Calculated properties

Task: estimate the HSE06 result for CrB2 [#166].
Answer: DOS near EF (about ±0.2 eV) 0.222 states/eV per atom

Q: What does PBEsol give for the (10-10) surface of TiRuP [P-62m] (21.5 Å film)?
A: The DOS near EF (about ±0.2 eV) is 0.764 states/eV per atom.

Q: What does mTASK give for the ScNi2P2 (100) surface [#139] (d_slab = 7.4 Å)?
A: The DOS near EF (about ±0.2 eV) is 0.404 states/eV per atom.

Q: What does PBEsol give for the (10-10) surface of V2W [P-3m1] (3.7 Å film)?
A: The DOS near EF (about ±0.2 eV) is 1.458 states/eV per atom.

Q: What does r2SCAN give for the Ti2CrCN2 (001) surface [#71] (d_slab = 13.3 Å)?
A: The DOS near EF (about ±0.2 eV) is 0.295 states/eV per atom, the spin polarization P close to the Fermi level is -0.62 % and the maximum local spin moment is 2.324 μ_B.

Q: What does r²SCAN+rVV10 give for the NbNi4 (100) surface [#74] (d_slab = 7.6 Å)?
A: The DOS near EF (about ±0.2 eV) is 0.952 states/eV per atom.

Task: estimate the r2SCAN result for the Ca6ZnGa (100) surface [#139] (d_slab = 7.8 Å).
Answer: DOS near EF (about ±0.2 eV) 0.926 states/eV per atom

Q: What does PBEsol give for the HfTi4N4 (001) surface [#87] (d_slab = 4.2 Å) (remark: doubtful)?
A: The DOS near EF (about ±0.2 eV) is 0.479 states/eV per atom.

Q: What does LDA give for the ScIrCoGa (110) surface [#216] (d_slab = 10.7 Å)?
A: The DOS near EF (about ±0.2 eV) is 0.669 states/eV per atom and the maximum local spin moment is 0.092 μ_B.

Q: What does TM give for D019 WIr3 [P63/mmc] (remark: doubtful)?
A: The DOS near EF (about ±0.2 eV) is 0.520 states/eV per atom.

Task: estimate the WC result for Ni2Cu [#15].
Answer: DOS near EF (about ±0.2 eV) 1.571 states/eV per atom, spin polarization P close to the Fermi level -75.04 % and maximum local spin moment 0.469 μ_B

Q: What does r2SCAN give for the Au5Cu4 (001) surface [#139] (d_slab = 5.5 Å) (remark: doubtful)?
A: The DOS near EF (about ±0.2 eV) is 0.292 states/eV per atom.